Calculated properties

When a (100)-oriented Pt$_8$Sn surface (space group I4/mmm, #139) (slab thickness = 8.4 Å) is calculated with HSE06 (remark: doubtful: it includes the strain energy of another functional's geometry), the surface energy is 1.99 J/m².

When a (11$\bar{2}$0)-oriented MgLa$_2$HfO$_6$ surface (space group R$\bar{3}$, #148) (slab thickness = 5.7 Å) is calculated with HISS (remark: doubtful: it includes the strain energy of another functional's geometry), the surface energy is 1.12 J/m².

We ran HSEsol on a (101)-oriented VMo$_4$GeSi$_2$ surface (space group I4/mcm, #140) (slab thickness = 10.8 Å) (remark: doubtful: it includes the strain energy of another functional's geometry) and found that its surface energy is 2.58 J/m².

We ran EAM (force field) on the (100) surface of MoSi2-type Au2Al (space group I4/mmm) (10.0 Å film) and found that its surface energy is 1.09 J/m².

We ran PET-OMat-S (machine-learned potential) on a (001)-oriented IrPtGe$_2$ surface (space group P2$_1$/m, #11) (slab thickness = 18.6 Å) and found that its surface energy is 1.16 J/m².

When a (100)-oriented Hf$_3$NiGe$_2$ surface (space group Pnma, #62) (slab thickness = 10.6 Å) is calculated with vdW-DF3-opt2 (remark: doubtful: it includes the strain energy of another functional's geometry), the surface energy is 2.03 J/m².

We ran MS-PBEl on a (110)-oriented TiIrZnGa surface (space group F$\bar{4}$3m, #216) (slab thickness = 12.9 Å) (remark: doubtful: it includes the strain energy of another functional's geometry) and found that its surface energy is 1.65 J/m².

When a (001)-oriented UMoC$_2$ surface (space group Pnma, #62) (slab thickness = 11.0 Å) is calculated with MACE-MPA-0 (machine-learned potential), the surface energy is 2.87 J/m².